Task: estimate the DFT (r2SCAN) result for the (111) surface of ErCu4Ag [F-43m] (remark: on the Er side of (111), nearest to Cu and Er).
Answer: energy of CH4's fragments side by side in r2SCAN 0.18 eV

Q: What does DFT (r2SCAN) give for La47MgNi15N [Cm] (no spin)?
A: The volume is 30.1 Å³/atom.

Q: What does r2SCAN+rVV10 give for Zn$_{2}$InAsSe$_{2}$ [Imm2]?
A: The net magnetic moment is 0.00 μB/atom.

Task: estimate the r2SCAN+rVV10 result for BaCu$_{2}$SnSe$_{4}$ [Ama2].
Answer: formation energy -0.87 eV/atom